Task: estimate the r²SCAN result for Cs3ReO5 [Cmcm, orthorhombic].
Answer: net magnetic moment 0.00 μB per atom

Q: What does r²SCAN give for arsenopyrite-type FeAsSe?
A: The formation energy is -0.23 eV per atom.